1. zinc-blende GaAs (space group F-43m), Te on As's site next to a vacancy of Ga, charge -1, spin 1/2, about Cs symmetry, nucleus: As with 3 Ga at 2.42 to 2.45 Å, 3.68 Å from the atom with the most spin, mean of 2 alike: PBEsol on HSE06 geometries (remark: sensitive to the k-mesh; the isotropic part lacks core polarization; in a test radical the isotropic part was over 25% off the all-electron value) ⁷⁵As isotropic hyperfine coupling constant a_iso 77.7 MHz, ⁷⁵As anisotropic HFCC (A∥ − A_iso)/2 16.1 MHz
2. hydroxylated m-ZrO₂(001) slab with 7.5 bridge-bonded OH per nm² of surface, C atom (in C7H12HfNO; bonded to H, 2 C and Hf; one of 5 alike) of the adsorbed product of the step O-Hf(C5H5)(NMe2)2* + H2O → O-Hf(C5H5)(NMe2)(OH)* + HNMe2 (earlier: HfCp(NMe2)3 binds at O-H and loses NMe2 as HNMe2), adsorbed at an areal density of 0.93/nm²: HSE06 ΔSCF on r2SCAN+rVV10 geometries (remark: not checked against measurements; the product may have lower forms) C 1s binding energy shift relative to C bonded to H, 2 C and Hf in gas-phase HfCp(NMe2)3 -0.26 eV
3. gas-phase protolysis Ni(CH2CHCH2)Cp + CH3SH → Ni(CH2CHCH2)(CH3S) + CpH: ωB97M-V//ωB97X-D3(BJ) (remark: this method missed its lab check on transition metals' reaction enthalpies) enthalpy of reaction at 298 K 80.2 kJ mol⁻¹, ΔG_r at 1 bar and 100 °C 78.1 kJ mol⁻¹, ΔG_r at 1 bar and 200 °C 77.4 kJ mol⁻¹, ΔG_r at 1 bar and 300 °C 76.7 kJ mol⁻¹, ΔG_r at 1 bar and 400 °C 76.0 kJ mol⁻¹
4. initially bare 4H-SiC(11-20), after adsorbing 3.7 Br per nm², removal of one surface atom as SiBr(g), 1.07 nm² cell: r2SCAN+rVV10 (remark: not checked against measurements; an upper bound) energy required for removal at the least strongly held site found, any ligands being taken from the surface 5.53 eV
5. Nb (space group Im-3m), in shear on (110) along [001], other stresses relaxed: RPBE (remark: not checked against measurements; in r2SCAN an instability sets in before the peak) shear strain (engineering) at peak stress 38.5 %
6. silicon-I, Pt–Sb defect pair (Pt_Si–Sb_Si), total magnetic moment 1 μB for q = 0 and 0 μB for q = -1: HISS (remark: the spin is unsure; the carrier changes its orbital on the way; such barriers missed their lab check, and real ones can be far lower) electron capture barrier from Marcus theory (initial charge state 0) 0.01 eV, hole capture barrier from Marcus theory (initial charge state -1) 1.02 eV
7. reaction Ru(cod)(CO)3* → Ru(cyclo[CCH2CH2CHCHCH2CH2CH])(CO)3* + H* on Ru(0001) precovered with 7.5 NH per nm², 1.59 nm² cell, cod: 1,5-cyclooctadiene: harmonic transition-state theory on r2SCAN+rVV10//rev-vdW-DF2 (remark: the same calculation in rev-vdW-DF2 missed its lab check on clean surfaces' barriers; the layer has a lower arrangement that the search missed; the barrier may be too high, as the path starts above the reactants' lowest state; the saddle has no imaginary mode on a rigid slab; may be too fast, as any rise to the separated fragments isn't counted) base-10 logarithm of the reaction probability per incident gas molecule at 300 °C, if not blocked by the layer 0.0
8. quartz (silicon dioxide) (space group No. 154), Ga–Na defect pair (Ga_Si–Naᵢ), minimum-energy configuration at every charge state: DD-r2SCAN (remark: not checked against measurements) defect relaxation volume for q = 0 26.6 Å3, strain derivative of the formation energy in charge state 0 under tensile biaxial strain in the (001) plane -140 meV/%, strain sensitivity of the defect formation energy under [100] uniaxial tensile stress, signed minimum over orientations (q = 0) -92 meV/%, highest slope of formation energy vs. tensile strain among defect orientations, uniaxial stress along [100], charge 0 -42 meV/%
9. fluorinated wurtzite ZnO(0001), with 5.6 bridging F per nm², etch step *ZnF + HCl(g) → *ZnF-Cl + H (on 1 F), where Cl is shared with Zn (HCl splitting its H-Cl bond), at a site with one Zn that starts bonded to O at 1.93, O at 1.93, O at 1.94 and F at 2.07 Å, 1.08 nm² cell: HSE06-D3(BJ)//r2SCAN+rVV10 (remark: not checked against measurements; the polar slab has an unscreened field) reaction energy ΔE_r (product relative to isolated reactants) -1.20 eV
10. short-circuited Pt(110)/Pca2_1-ZrO₂(001)/Pt(110) heterostructure, 8 cation planes thick, fcc Pt strained to fit the film, abrupt single-domain model, polarization counted from cubic fluorite, polarized from bottom to top, with one O moved from the film's outermost layer into the electrode at the bottom interface, one per 80 Å², neutral cell, planes counted from the interface that the polarization points away from: r2SCAN+rVV10 (remark: not checked against measurements; the electrode is strained by up to 5.3%; an electrode reconstructed; the defect may be spread over several sites) energy shift of the bands in cation layer 7 upon defect formation (E_F set to zero) -0.03 eV, energy shift of the bands in cation layer 8 upon defect formation (E_F set to zero) -0.02 eV
11. HCOOH* → CHOH* + O* on Rh(111) precovered with 3.0 CH₂CHCH₂/nm², supercell area of 1.01 nm²: r2SCAN+rVV10//rev-vdW-DF2 (remark: not checked against measurements; the slab's lower magnetic state isn't used) energy of reaction with all species adsorbed separately 0.10 eV
12. thermal ALD of RuAl on Al/Ru-terminated RuAl(110) from Ru(chd)(CO)3, then Al(C2H5)3, doses: 10 Pa for 2 s then 100 Pa for 10 s, with 5 s purges, chd: 1,3-cyclohexadiene: a mean-field microkinetic model on rev-vdW-DF2 (worse than guessing on published processes) (remark: this model missed its lab check; growth from the precursor alone may be false; the model has no sink for the precursor's carbon, so any that stays limits growth; no growth of RuAl, with solid C favoured; that may be false, as this functional puts deposition too far uphill) net Al atom uptake per ALD cycle at 200 °C 0.00 atoms/nm², net Ru atom uptake per ALD cycle at 200 °C 0.00 atoms/nm², net Al atom uptake per ALD cycle at 400 °C 0.00 atoms/nm², net Ru atom uptake per ALD cycle at 400 °C 0.00 atoms/nm²
13. AlHCl₂ on the Al-terminated (110) surface of D0₂₃ ZrAl₃: detailed balance with unit sticking on optB88-vdW//rev-vdW-DF2 (remark: the same calculation in rev-vdW-DF2 missed its lab check on binding energies) lg(k_des/s⁻¹) at T = 200 °C -4.7, lg(k_des/s⁻¹) at T = 300 °C -1.0, lg(k_des/s⁻¹) at T = 400 °C 1.6
14. a-GaZnO (Ga:Zn = 1:2), O atom (bonded to 2 Ga and 1 Zn; 2.89 Å from the defect) at interstitial H (charge +1; as a hydroxyl; nearest metals Zn at 2.5 Å, Zn at 2.5 Å, Zn at 2.5 Å, Zn at 2.8 Å and Zn at 2.8 Å): HSE06 on r2SCAN geometries (remark: such values missed their lab check; a learned potential made the glass) C_Q(¹⁷O) 5.83 MHz
15. hydroxylated α-Al₂O₃(0001) with 15.3 bridging OH per nm², reaction O-H* + P(NMe2)3 → O-P(NMe2)2* + HNMe2 (first ligand exchange), cell area 1.37 nm²: transition-state theory on HSE06-D3(BJ)//r2SCAN+rVV10 (remark: r2SCAN+rVV10 missed its lab check on barriers; a lower path may exist) log10 k for the surface reaction of the adsorbed reactant (k in s⁻¹, 100 °C) -21.0, log10 k for the surface reaction of the adsorbed reactant (k in s⁻¹, 200 °C) -14.0, log10 k for the surface reaction of the adsorbed reactant (k in s⁻¹, 300 °C) -9.4, log10 k for the surface reaction of the adsorbed reactant (k in s⁻¹, 400 °C) -6.2
16. zinc-blende gallium(III) phosphide, interstitial Ga (Gaᵢ), total magnetic moment 1 μB for q = 0 and 0 μB for q = -1: r2SCAN + one-dimensional multiphonon theory with HSE06 coupling (remark: one charge is never the lowest (negative U); from an extrapolated curve; such values missed their lab check badly, and real capture can be far faster) electron capture cross section by direct multiphonon emission at room temperature for the defect in charge state 0 5.3e-15 cm²